{"formula": "Cs2NpI4Cl2", "sg": "C2/m", "xc": "r²SCAN+U", "largest sphere-integrated spin magnetisation [Bohr magnetons]": 2.94}
{"formula": "K2Sc2Bi2Se", "sg": "I4/mmm", "xc": "r²SCAN+rVV10", "450 nm reflectance [%]": 38, "550 nm reflectance [%]": 39, "633 nm reflectance [%]": 35, "650 nm reflectance [%]": 34}
{"formula": "olivine AsLiNiO4", "xc": "r²SCAN+U", "m_e* along c [mₑ]": 0.44, "electron effective mass along a [mₑ]": 0.49, "m_e* along b [mₑ]": 0.53}
{"formula": "GdCo2SiC", "sg": "Cmcm", "xc": "r2SCAN", "mean atoms-in-molecules (AIM) charge on Gd [e]": 1.67, "mean atoms-in-molecules (AIM) charge on Co [e]": -0.18, "mean atoms-in-molecules (AIM) charge on Si [e]": -0.11, "mean atoms-in-molecules (AIM) charge on C [e]": -1.20}
{"formula": "trigonal ordered Ba0.5Sr0.5AlGe", "sg": "P-3m1", "xc": "r2SCAN", "ħω_p (intraband, unscreened) [eV]": 3.52, "unscreened plasma energy (minimum over polarisation directions) [eV]": 2.73, "lowest plasmon energy [eV]": 11.80, "fraction of incident sunlight absorbed by an opaque specimen [%]": 60, "visible light transmittance of a 10 nm film [%]": 30, "width of the hyperbolic region [eV]": 0.00}
{"formula": "CuMnTe4", "sg": "P2/m", "xc": "r²SCAN+rVV10", "local magnetic moment on Mn [Bohr magnetons]": 3.91}
{"formula": "monoclinic MnO6Sr2W", "sg": "P21/c", "xc": "r²SCAN+U", "m_e* along b [mₑ]": 1.7, "electron effective mass m_e* at 4° from c [mₑ]": 2.9, "electron effective mass at 4° from the normal to the bc plane [mₑ]": 6.8}
{"formula": "monoclinic AgO6SnTe", "sg": "C2/c", "xc": "r2SCAN", "mean Bader atomic volume of silver [Å³]": 16.1, "mean Bader atomic volume of tin [Å³]": 10.2, "mean Bader atomic volume of tellurium [Å³]": 8.6, "mean Bader atomic volume of oxygen [Å³]": 13.6}
{"formula": "tetragonal Au2BaGa6", "sg": "P4/mmm", "xc": "r2SCAN", "total DOS at the Fermi energy calculated with SOC [per eV per atom]": 0.30}
{"formula": "hexagonal Hf2P2Pt", "sg": "P63/mmc", "xc": "r2SCAN", "Fermi-level density of states [per eV per atom]": 0.20}
{"formula": "monoclinic AlBaF7Mn", "sg": "C2/c", "xc": "r²SCAN+U", "mean Bader atomic volume of barium [Å³]": 23.2, "mean Bader atomic volume of manganese [Å³]": 10.0, "mean Bader atomic volume of aluminum [Å³]": 3.0, "mean Bader atomic volume of fluorine [Å³]": 13.3}
{"formula": "monoclinic CoFe3V", "sg": "P21/m", "xc": "r2SCAN", "mean Bader atomic volume of vanadium [Å³]": 10.2, "mean Bader atomic volume of iron [Å³]": 12.3, "mean Bader atomic volume of cobalt [Å³]": 12.4}